Within HSE06, P on the S site (P_S) in sphalerite (zinc sulphide) (remark: not checked against measurements) is found to have an emission width at 300 K (electron capture at charge 0) of 0.39 eV.